Calculated properties

Calculations on scandium monoselenide (ScSe) (P6_3/mmc) with r²SCAN yield a unit-cell parameter a of 3.799 Å, a c-axis lattice parameter of 6.603 Å, a ρ of 4.987 g cm⁻³, a nearest-neighbor distance averaged over all atoms of 2.745 Å and an average distance from Se to its 6 nearest neighbors of 2.745 Å.